| Formula | Symmetry | System | Functional | Remark | net magnetization [μB/atom] |
|---|---|---|---|---|---|
| (0 0 1) Ni4Cr surface | I4/m, no. 87 | 3.4 Å film | v2-sregTM | - | 1.32 |
| PtPdFe4B4 | P4/m, no. 83 | - | rMS-RPBEl | - | 0.89 |
| W2Co3Ni3 | R32 | (10-10) surface, 3.9 Å film | WC | - | 0.45 |
| (1 1 0) CoFe2Mn surface | Pmm2, no. 25 | 10.2 Å film | PBEsol | - | 2.04 |
| (11-20) AlAgCo2 surface | P3m1, no. 156 | 6.7 Å film | PBEsol | - | 0.81 |
| CoMn2S3O3 | Cm, no. 8 | - | r2SCAN | doubtful: the run may have ended in a false, metastable or unconverged electronic or spin state | 0.75 |
| NiCo4 | Immm, no. 71 | - | r2SCAN | - | 1.58 |
| (1 1 0) RuCr3 surface | P4/mmm, no. 123 | 8.0 Å film | r2SCAN | doubtful | 0.52 |
| (1 1 0) Co4Mn surface | I4/m, no. 87 | 7.7 Å film | r²SCAN+rVV10 | - | 2.24 |
| (11-20) Cu2Ni3Ru2 surface | R-3m, no. 166 | 3.9 Å film | r2SCAN | - | 0.49 |
| Ni2Fe7 | - | (0001)-oriented slab, about 7 Å thick ({111} on the underlying cubic axes), with Ru for the outermost Fe | optPBE-vdW | - | 1.71 |
| (11-20) Co4RhIr3 surface | R3m, no. 160 | 6.6 Å film | r2SCAN | - | 1.10 |
| RhNiCu2 | I-4m2 | (100) surface, 5.5 Å film | PBEsol | - | 0.28 |
| VOBr2 | Immm | sheet, 1 layer | rVV10 | - | 0.25 |
| MnFeCo6Ga4 | I4/mmm | - | LDA | - | 0.79 |
| (0 0 1) VFrTe2 surface | C2/c, no. 15 | 5.6 Å film | HISS | - | 0.50 |